First-principles data

crystal  system  theory  remark  Fermi level, counted upwards from the conduction band minimum, at which the ion takes two electrons and parts into a neutral O vacancy and a distant ion (charge +1) [eV]
F occupying the oxygen site in a-InGaZnO4 cooled from the melt at 3 K/ps  O site, original bond lengths Ga–O 1.85 Å, Zn–O 1.96 Å, In–O 2.16 and 2.38 Å  HISS  a learned potential made the glass; not checked against measurements; one site in one model  -0.10